Calculated properties

Formula  Space group  System  Theory  Remark  Result
beta-gallium(III) oxide  -  interstitial Li atom neighboring a Ca atom occupying a Ga lattice site, charge 0, on the Ga site with 6 O at 1.94 to 2.07 Å, atom: Ca with 6 O at 2.16 to 2.33 Å, part of the defect  r²SCAN ΔSCF  such values missed their lab check, which had only other elements  Ca 2p XPS chemical shift vs. Ca on the Ga site (q = -1) 0.47 eV; Ca 2p initial-state CLS vs. Ca_Ga (q = -1) 0.44 eV; final-state component of the Ca 2p CLS (vs. Ca_Ga with q = -1) 0.03 eV
wurtzite GaN  P63mc  Ca on Ga's site next to P on N's site, charge +1, atom: Ca with 3 N at 2.22 to 2.25 Å and 1 P at 2.64 Å, part of the defect  HSE06 ΔSCF on r²SCAN geometries  such values missed their lab check, which had only other elements  Ca 2p XPS chemical shift vs. Ca on the Ga site (q = -1) 1.40 eV